Calculated properties

LAK on r2SCAN geometries run on amorphous gallium-zinc oxide (2:1 Ga:Zn), Ga atom (bonded to 4 O at 1.79 to 1.99 Å), quenched structure 4, no defects (remark: such values missed their lab check; a learned potential made the glass) finished: quadrupole coupling C_Q of ⁷¹Ga = -30.9 MHz
LAK on r2SCAN geometries run on amorphous indium-gallium oxide (1:5 In:Ga), Ga atom (bonded to 4 O; 3.85 Å from the defect) at an O vacancy holding two H (charge 0; as two H on metals; the missing O was bonded to 3 Ga; nearest metals Ga at 2.0 Å, Ga at 2.1 Å, Ga at 2.5 Å, Ga at 3.4 Å and In at 3.5 Å) (remark: such values missed their lab check; a learned potential made the glass; the sign means little, as η is near 1) finished: quadrupole coupling C_Q of ⁷¹Ga = -13.7 MHz
LAK on r2SCAN geometries run on amorphous In-Ga-Zn oxide (In:Ga:Zn = 2:3:1), Ga atom (bonded to 4 O; 3.83 Å from the defect) at an O vacancy holding two H (charge +2; as one H on metal and a hydroxyl; the missing O was bonded to 2 In and 2 Ga; nearest metals Ga at 1.9 Å, Ga at 2.4 Å, In at 2.5 Å, In at 3.0 Å and In at 3.4 Å) (remark: such values missed their lab check; a learned potential made the glass) finished: quadrupole coupling C_Q of ⁷¹Ga = -19.9 MHz
HSE06 on r2SCAN geometries run on amorphous Ga-Zn oxide (Ga:Zn = 1:2), Ga atom (bonded to 4 O; 3.62 Å from the defect) at interstitial H (charge +1; as a hydroxyl; nearest metals Zn at 2.4 Å, Ga at 2.4 Å, Zn at 2.5 Å, Zn at 2.7 Å and Ga at 2.9 Å) (remark: such values missed their lab check; a learned potential made the glass; the sign means little, as η is near 1) finished: quadrupole coupling C_Q of ⁷¹Ga = 12.8 MHz
DFT-r2SCAN run on a-Ga2O3, Ga atom (bonded to 5 O; 3.93 Å from the defect) at interstitial H (charge -1; as a hydroxyl; nearest metals Ga at 2.5 Å, Ga at 2.5 Å, Ga at 2.7 Å, Ga at 3.2 Å and Ga at 3.2 Å) (remark: such values missed their lab check; a learned potential made the glass; metals trap two of the electrons) finished: quadrupole coupling C_Q of ⁷¹Ga = 9.8 MHz, field-gradient asymmetry η = 0.48
DFT-r2SCAN run on amorphous In-Ga-Zn oxide (In:Ga:Zn = 1:2:1), Ga atom (neighbours O at 1.75, 1.79 and 1.83 Å; nearest metal Zn at 2.59 Å; 2.38 Å from the defect) at an O vacancy (charge +2; the missing O was bonded to 2 In and 1 Ga; nearest metals Ga at 2.4 Å, In at 2.4 Å, In at 2.4 Å, Zn at 3.0 Å and In at 3.6 Å) (remark: such values missed their lab check; a learned potential made the glass) finished: quadrupole coupling C_Q of ⁷¹Ga = 55.1 MHz, field-gradient asymmetry η = 0.59
r2SCAN with semicore states run on amorphous In-Ga-Zn-O (In:Ga:Zn = 1:1:4), Ga atom (bonded to 4 O at 1.79 to 1.86 Å), quenched structure 5, no defects (remark: such values missed their lab check; a learned potential made the glass) finished: quadrupole coupling C_Q of ⁷¹Ga = -15.9 MHz
DFT-r2SCAN run on amorphous indium-gallium oxide (3:1 In:Ga), Ga atom (bonded to 4 O; 2.78 Å from the defect) at interstitial H (charge +1; as a hydroxyl; nearest metals In at 2.4 Å, In at 2.6 Å, Ga at 2.8 Å, In at 2.8 Å and In at 3.0 Å) (remark: such values missed their lab check; a learned potential made the glass; includes a lasting rearrangement of the glass) finished: quadrupole coupling C_Q of ⁷¹Ga = 26.1 MHz, field-gradient asymmetry η = 0.30
HSE06 on r2SCAN geometries run on amorphous gallium-zinc oxide (5:1 Ga:Zn), Ga atom (bonded to 4 O; 3.34 Å from the defect) at an O vacancy holding two H (charge 0; as two H on metals; the missing O was bonded to 3 Ga; nearest metals Ga at 1.7 Å, Ga at 1.9 Å, Ga at 2.3 Å, Ga at 3.3 Å and Ga at 3.4 Å) (remark: such values missed their lab check; a learned potential made the glass) finished: quadrupole coupling C_Q of ⁷¹Ga = 28.8 MHz
r2SCAN with semicore states run on amorphous indium-gallium oxide (1:2 In:Ga), Ga atom (bonded to 4 O at 1.83 to 1.91 Å), quenched structure 7, no defects (remark: such values missed their lab check; a learned potential made the glass) finished: quadrupole coupling C_Q of ⁷¹Ga = 18.0 MHz
LAK on r2SCAN geometries run on low-density amorphous InGaZnO4 (5.24 g/cm³), Ga atom (bonded to 4 O; 3.28 Å from the defect) at an O vacancy holding one H (charge -1; as H on metal; the missing O was bonded to 1 In, 1 Ga and 1 Zn; nearest metals Ga at 1.5 Å, Zn at 1.7 Å, In at 2.3 Å, Zn at 3.0 Å and Zn at 3.3 Å) (remark: such values missed their lab check; a learned potential made the glass; it may ionize in a larger cell; metals trap two of the electrons, and in HSE06 such forms are almost never as stable as charge +1; the sign means little, as η is near 1) finished: quadrupole coupling C_Q of ⁷¹Ga = 10.4 MHz
DFT-r2SCAN run on amorphous In-Ga-Zn-O (In:Ga:Zn = 2:1:2), Ga atom (bonded to 4 O; 3.82 Å from the defect) at interstitial H (charge -1; as a hydroxyl; nearest metals Zn at 2.4 Å, In at 2.5 Å, Zn at 2.7 Å, In at 2.9 Å and In at 3.0 Å) (remark: such values missed their lab check; a learned potential made the glass; it may ionize in a larger cell; metals trap two of the electrons, and in HSE06 such forms are almost never as stable as charge +1) finished: quadrupole coupling C_Q of ⁷¹Ga = 17.3 MHz, field-gradient asymmetry η = 0.26
r2SCAN with semicore states run on amorphous gallium-zinc oxide (1:1 Ga:Zn), Ga atom (bonded to 4 O at 1.81 to 1.88 Å) (the higher in coupling of 2 such), quenched structure 7, no defects (remark: such values missed their lab check; a learned potential made the glass) finished: quadrupole coupling C_Q of ⁷¹Ga = 18.2 MHz
LAK on r2SCAN geometries run on amorphous In-Ga-Zn-O (In:Ga:Zn = 1:4:1), Ga atom (bonded to 5 O; 2.92 Å from the defect) at an O vacancy holding one H (charge +1; as H on metal; the missing O was bonded to 2 Ga; nearest metals Ga at 1.8 Å, Ga at 2.4 Å, Zn at 2.7 Å, Ga at 2.9 Å and Zn at 3.0 Å) (remark: such values missed their lab check; a learned potential made the glass) finished: quadrupole coupling C_Q of ⁷¹Ga = -29.0 MHz
HSE06 on r2SCAN geometries run on amorphous indium-gallium oxide (1:1 In:Ga), Ga atom (neighbours O at 1.81, 1.84, 1.88 and 1.89 Å; nearest metal Ga at 3.18 Å; 2.4 Å from the defect) at interstitial H (charge +1; as a hydroxyl; nearest metals Ga at 2.4 Å, Ga at 2.7 Å, In at 2.8 Å, In at 2.8 Å and In at 2.8 Å) (remark: such values missed their lab check; a learned potential made the glass) finished: quadrupole coupling C_Q of ⁷¹Ga = -16.2 MHz, field-gradient asymmetry η = 0.32
r2SCAN with semicore states run on amorphous In-Ga-Zn-O (In:Ga:Zn = 1:3:6), Ga atom (bonded to 5 O at 1.85 to 2.05 Å), quenched structure 5, no defects (remark: such values missed their lab check; a learned potential made the glass) finished: quadrupole coupling C_Q of ⁷¹Ga = -11.8 MHz
DFT-r2SCAN run on amorphous In-Ga-Zn oxide (In:Ga:Zn = 3:2:1), Ga atom (bonded to 4 O; 3.72 Å from the defect) at an O vacancy (charge 0; the missing O was bonded to 2 In and 1 Ga; nearest metals In at 1.5 Å, In at 1.8 Å, Ga at 2.2 Å, In at 3.6 Å and Ga at 3.7 Å) (remark: such values missed their lab check; a learned potential made the glass; the structure isn't a minimum in HSE06) finished: quadrupole coupling C_Q of ⁷¹Ga = -7.7 MHz, field-gradient asymmetry η = 0.89
r2SCAN with semicore states run on amorphous indium-gallium oxide (2:1 In:Ga), Ga atom (bonded to 5 O at 1.88 to 2.15 Å), quenched structure 7, no defects (remark: such values missed their lab check; a learned potential made the glass) finished: quadrupole coupling C_Q of ⁷¹Ga = 24.4 MHz
LAK on r2SCAN geometries run on amorphous In-Ga-Zn-O (In:Ga:Zn = 3:1:1), Ga atom (bonded to 4 O at 1.78 to 1.94 Å), quenched structure 5, no defects (remark: such values missed their lab check; a learned potential made the glass) finished: quadrupole coupling C_Q of ⁷¹Ga = 21.7 MHz
LAK on r2SCAN geometries run on amorphous In-Ga-Zn oxide (In:Ga:Zn = 2:1:1), Ga atom (bonded to 4 O; 3.14 Å from the defect) at interstitial H (charge -1; as a hydroxyl; nearest metals Ga at 2.4 Å, In at 2.5 Å, Ga at 2.7 Å, Zn at 2.7 Å and In at 2.7 Å) (remark: such values missed their lab check; a learned potential made the glass; metals trap two of the electrons, and in HSE06 such forms are almost never as stable as charge +1; includes a lasting rearrangement of the glass) finished: quadrupole coupling C_Q of ⁷¹Ga = -16.3 MHz
LAK on r2SCAN geometries run on amorphous In-Ga-Zn-O (In:Ga:Zn = 1:1:2), Ga atom (bonded to 4 O; 3.83 Å from the defect) at an O vacancy (charge 0; the missing O was bonded to 1 In and 2 Zn; nearest metals Zn at 1.6 Å, Zn at 1.6 Å, In at 2.1 Å, Zn at 2.8 Å and In at 3.0 Å) (remark: such values missed their lab check; a learned potential made the glass) finished: quadrupole coupling C_Q of ⁷¹Ga = -18.8 MHz